Simulation summary

Ir₂GaB in Cmcm, orthorhombic was studied in DFT-PBEsol, where its volume equals 12.3 Å³ per atom.